DFT results

[r²SCAN+rVV10 shifted to the HSE06 gap] C11H10N2O (space group Cc): refractive index at long wavelengths = 1.79, electronic permittivity = 3.20, refractive index at 589 nm = 1.83, birefringence at long wavelengths = 0.316, birefringence at 589 nm = 0.358, Abbe number = 25
[r²SCAN shifted to the HSE06 gap] AgHgO4P (space group No. 43): refractive index at long wavelengths = 1.95, electronic permittivity = 3.79, refractive index at 589 nm = 2.03, birefringence at long wavelengths = 0.079, birefringence at 589 nm = 0.070, onset of direct absorption at 1 per μm = 2.54 eV
[r²SCAN+rVV10 shifted to the HSE06 gap] Br3Cl4Cs3Sn2 (space group No. 71): refractive index at long wavelengths = 2.13, electronic permittivity = 4.55, refractive index at 589 nm = 2.33, birefringence at long wavelengths = 0.351, birefringence at 589 nm = 0.462, onset of direct absorption at 1 per μm = 1.39 eV
[r²SCAN+rVV10 shifted to the HSE06 gap] K4P4SnSr2 (space group No. 9): refractive index at long wavelengths = 2.47, electronic permittivity = 6.11, refractive index at 589 nm = 2.80, birefringence at long wavelengths = 0.054, birefringence at 589 nm = 0.048, onset of direct absorption at 1 per μm = 1.71 eV